{"formula": "Cs2PbCdBrCl5", "sg": "Pmmm", "xc": "PBEsol", "remark": "doubtful: the cell and its end members may not have kept one structure", "energy relative to the composition-weighted average of Cs2PbCdBr6 and Cs2PbCdCl6 in their P4/mmm forms [meV/atom]": -3.139}